{"formula": "bare W(110) surface versus an amorphous Si₃N₄ surface with 4.3 NH₂ per nm² and 4.3 NH per nm²", "case": "initial uptake of tetrakis(dimethylamido)hafnium after the inhibitor iodoethane (100 Pa; a full layer wherever it stays), P_prec = 10 Pa", "xc": "transition-state theory on r2SCAN+rVV10 (no better than guessing on published processes)", "remark": "this method missed its lab check on sticking probabilities; first steps on ideal surfaces, not a film's selectivity; one patch of a glass that a learned potential made; the limits are for a further step that takes 1 s or no time; the slab has a lower form; this approach missed its lab check on selectivity; uptake on W(110) may be too high", "lower limit of log10 of the uptake-rate ratio W(110)/Si₃N₄ at 150 °C": -14.7, "lower limit of log10 of the uptake-rate ratio W(110)/Si₃N₄ at 250 °C": -12.3, "lower limit of log10 of the uptake-rate ratio W(110)/Si₃N₄ at 350 °C": -10.4, "orders of magnitude by which uptake on W(110) is faster than on Si₃N₄ at 150 °C, upper limit": -10.6, "orders of magnitude by which uptake on W(110) is faster than on Si₃N₄ at 250 °C, upper limit": -9.0, "orders of magnitude by which uptake on W(110) is faster than on Si₃N₄ at 350 °C, upper limit": -7.7}